Compound & System & Theory & Remark & Change in work function on coating [eV] \\
\hline
pristine (111) facet of Cu & ordered monolayer of the phosphonic acid C6H7O3P (R-PO(OH)2 → RPO3H* + ½ H2, R = phenyl), 5.21 molecules per nm², 2 per cell & BEEF-vdW on rev-vdW-DF2 geometries & this kind of calculation missed its lab check; such changes were mostly too negative & -1.21 \\